Computed values

Compound  Case  Method  Remark  ¹⁷O quadrupolar coupling constant C_Q [MHz]
amorphous InGaZnO4  O atom (bonded to 2 In and 2 Zn at 1.96 to 2.30 Å), defect-free, quenched sample 4  r2SCAN with semicore states  such values missed their lab check; a learned potential made the glass  -3.16